Simulation summary

HSE06+SOC run on YMoN3 (Ama2), electrons finished: thermopower at 300 K for a doping level of 1e+18 cm⁻³ = -538 uV/K, thermopower at 300 K for a doping level of 1e+19 cm⁻³ = -342 uV/K, thermopower at 300 K for a doping level of 1e+20 cm⁻³ = -155 uV/K, thermopower at 300 K for a doping level of 1e+21 cm⁻³ = -25 uV/K
r2SCAN+SOC run on Zr3SnO8 (P-43m), holes finished: thermopower at 300 K for a doping level of 1e+18 cm⁻³ = 834 uV/K, thermopower at 300 K for a doping level of 1e+19 cm⁻³ = 635 uV/K, thermopower at 300 K for a doping level of 1e+20 cm⁻³ = 437 uV/K, thermopower at 300 K for a doping level of 1e+21 cm⁻³ = 242 uV/K
r2SCAN+SOC run on AgF6Ta (R-3), electrons (remark: The electrons are so heavy that they may hop rather than move in bands, which the calculation assumes) finished: thermopower at 300 K for a doping level of 1e+18 cm⁻³ = -761 uV/K, thermopower at 300 K for a doping level of 1e+19 cm⁻³ = -563 uV/K, thermopower at 300 K for a doping level of 1e+20 cm⁻³ = -365 uV/K, thermopower at 300 K for a doping level of 1e+21 cm⁻³ = -174 uV/K
HSE06+SOC run on B20 OsSi, electrons finished: thermopower at 300 K for a doping level of 1e+18 cm⁻³ = -679 uV/K, thermopower at 300 K for a doping level of 1e+19 cm⁻³ = -481 uV/K, thermopower at 300 K for a doping level of 1e+20 cm⁻³ = -289 uV/K, thermopower at 300 K for a doping level of 1e+21 cm⁻³ = -122 uV/K
HSE06+SOC run on Cu3SeTaTe3 (R3m), electrons finished: thermopower at 300 K for a doping level of 1e+18 cm⁻³ = -624 uV/K, thermopower at 300 K for a doping level of 1e+19 cm⁻³ = -426 uV/K, thermopower at 300 K for a doping level of 1e+20 cm⁻³ = -232 uV/K, thermopower at 300 K for a doping level of 1e+21 cm⁻³ = -70 uV/K
r2SCAN+SOC run on BaCu2S4Sn (C2), holes (remark: The undoped crystal's own electrons and holes change the coefficient by 10 μV/K or more up to 10¹⁸ per cm³ at 900 K, and the second set's often at heavier doping and lower temperature too. Those values hang on the gap, and on giving electrons and holes the same relaxation time. r2SCAN usually makes a gap too narrow. HSE06 gives these bands a gap of 2.13 eV) finished: thermopower at 300 K for a doping level of 1e+18 cm⁻³ = 661 uV/K, thermopower at 300 K for a doping level of 1e+19 cm⁻³ = 464 uV/K, thermopower at 300 K for a doping level of 1e+20 cm⁻³ = 273 uV/K, thermopower at 300 K for a doping level of 1e+21 cm⁻³ = 106 uV/K
r2SCAN+SOC run on AcOCl (P4/nmm), electrons finished: thermopower at 300 K for a doping level of 1e+18 cm⁻³ = -414 uV/K, thermopower at 300 K for a doping level of 1e+19 cm⁻³ = -222 uV/K, thermopower at 300 K for a doping level of 1e+20 cm⁻³ = -73 uV/K
r2SCAN+SOC run on BiCaSe4Y (P2/m), holes finished: thermopower at 300 K for a doping level of 1e+18 cm⁻³ = 463 uV/K, thermopower at 300 K for a doping level of 1e+19 cm⁻³ = 280 uV/K, thermopower at 300 K for a doping level of 1e+20 cm⁻³ = 173 uV/K, thermopower at 300 K for a doping level of 1e+21 cm⁻³ = 83 uV/K
HSE06+SOC run on ordered Hg0.5Cd0.5S (Pna21), electrons finished: thermopower at 300 K for a doping level of 1e+18 cm⁻³ = -232 uV/K, thermopower at 300 K for a doping level of 1e+19 cm⁻³ = -81 uV/K, thermopower at 300 K for a doping level of 1e+20 cm⁻³ = -23 uV/K
r2SCAN+SOC run on Ba5Sn3 (I4/mcm), holes (remark: The undoped crystal's own electrons and holes change the coefficient by 10 μV/K or more up to 10²⁰ per cm³ at 300 K, up to 10²⁰ at 600 K and up to 10²¹ at 900 K, and the second set's often at heavier doping and lower temperature too. Those values hang on the overlap, and on giving electrons and holes the same relaxation time. r2SCAN can close a real gap. HSE06 gives these bands no gap) finished: thermopower at 300 K for a doping level of 1e+18 cm⁻³ = 34 uV/K, thermopower at 300 K for a doping level of 1e+19 cm⁻³ = 35 uV/K, thermopower at 300 K for a doping level of 1e+20 cm⁻³ = 42 uV/K, thermopower at 300 K for a doping level of 1e+21 cm⁻³ = 15 uV/K
HSE06+SOC run on BaGaNbO5 (C2/c), electrons finished: thermopower at 300 K for a doping level of 1e+18 cm⁻³ = -558 uV/K, thermopower at 300 K for a doping level of 1e+19 cm⁻³ = -363 uV/K, thermopower at 300 K for a doping level of 1e+20 cm⁻³ = -196 uV/K, thermopower at 300 K for a doping level of 1e+21 cm⁻³ = -79 uV/K
r2SCAN+SOC run on B1 BiLa, holes (remark: The undoped crystal's own electrons and holes change the coefficient by 10 μV/K or more up to 10²⁰ per cm³ at 300 K, up to 10²⁰ at 600 K and up to 10²¹ at 900 K, and the second set's often at heavier doping and lower temperature too. Those values, of which some even have their sign reversed, hang on the overlap, and on giving electrons and holes the same relaxation time. r2SCAN can close a real gap. HSE06 gives these bands no gap) finished: thermopower at 300 K for a doping level of 1e+18 cm⁻³ = -11 uV/K, thermopower at 300 K for a doping level of 1e+19 cm⁻³ = -11 uV/K, thermopower at 300 K for a doping level of 1e+20 cm⁻³ = -9 uV/K, thermopower at 300 K for a doping level of 1e+21 cm⁻³ = 32 uV/K